{"formula": "Al3GaIn2Sb6", "sg": "Pmm2", "case": "neutral Sb-on-Al antisite defect (SbAl) (site 1 of 2), 48-atom cell, from the pure elements", "xc": "PET-MAD-S 1.6+D3(BJ) (machine-learned potential)", "formation energy E_f [eV]": 1.5}
{"formula": "CdHg4As2I4", "sg": "P21", "case": "neutral Hg-on-Cd antisite, 44-atom cell, from the pure elements", "xc": "HSE06 hybrid DFT", "remark": "doubtful: it includes the strain energy of another functional's geometry", "formation energy E_f [eV]": 1.0}
{"formula": "AlSr2GeAs", "sg": "P-1", "case": "neutral Ge-on-Al antisite defect (GeAl), 30-atom cell, from the pure elements", "xc": "HSE06 hybrid DFT", "remark": "doubtful: it includes the strain energy of another functional's geometry", "formation energy E_f [eV]": 0.7}
{"formula": "Sn2Ag3Ni3", "sg": "Pmm2", "case": "neutral Ni vacancy defect (VNi) (site 1 of 2), 32-atom cell, from the pure elements", "xc": "r2SCAN+rVV10", "formation energy E_f [eV]": 0.3}
{"formula": "La2AuSb4", "sg": "P-4m2", "case": "neutral Sb-on-Au antisite, 28-atom cell, from the pure elements", "xc": "rSCAN", "remark": "doubtful: it includes the strain energy of another functional's geometry", "formation energy E_f [eV]": 1.2}
{"formula": "VWS3Se", "sg": "P3m1", "case": "neutral Se interstitial (Se_i), 36-atom cell, from the pure elements", "xc": "PET-OMat-S (machine-learned potential)", "remark": "doubtful: it includes the strain energy of another functional's geometry", "formation energy E_f [eV]": 2.3}
{"formula": "ordered Ta0.75Nb0.25Co2", "sg": "P-4m2", "case": "neutral Ta vacancy defect (VTa) (next to 12 Co and 4 Ta), 24-atom cell, from the pure elements", "xc": "r2SCAN meta-GGA", "formation energy E_f [eV]": 2.6}
{"formula": "Y3PBi2", "sg": "P-3m1", "case": "neutral P-on-Bi antisite, 24-atom cell, from the pure elements", "xc": "r2SCAN meta-GGA", "formation energy E_f [eV]": -1.1}
{"formula": "Pt3Ti3GeSi2", "sg": "Imm2", "case": "neutral Ge vacancy defect (VGe), 36-atom cell, from the pure elements", "xc": "BEEF-vdW", "remark": "doubtful: it includes the strain energy of another functional's geometry", "formation energy E_f [eV]": 3.5}
{"formula": "CsH2N", "sg": "P1", "case": "neutral H interstitial, 52-atom cell, from the pure elements", "xc": "r2SCAN meta-GGA", "formation energy E_f [eV]": 0.7}
{"formula": "Ga8RhSc2", "sg": "P4/mmm", "case": "neutral Sc vacancy defect (VSc), 33-atom cell, from the pure elements", "xc": "HSE06 hybrid DFT", "remark": "doubtful: it includes the strain energy of another functional's geometry", "formation energy E_f [eV]": 2.5}
{"formula": "Al2Ga6N3As5", "sg": "P1", "case": "neutral N vacancy defect (VN) (site 1 of 3), 32-atom cell, from the pure elements", "xc": "mBEEF", "remark": "doubtful: it includes the strain energy of another functional's geometry", "formation energy E_f [eV]": 1.7}